DFT results

Crystal; Case; Theory; Remark; Bader charge of Rh (ground state) [e]; Bader charge of Rh (with the core hole, counting its charge) [e]
bare Rh(111) surface; "surface Rh atom (bonded to 9 Rh, and to Ti of the adsorbate; 0.1 Å above the adsorbate-free surface's top heavy atom) beside reacted TiI4 (split into I3Ti (on Rh) and I (on Rh)), adsorption density 1.01 nm⁻²"; r2SCAN on r2SCAN+rVV10 geometries; other products may be lower; -0.26; -0.31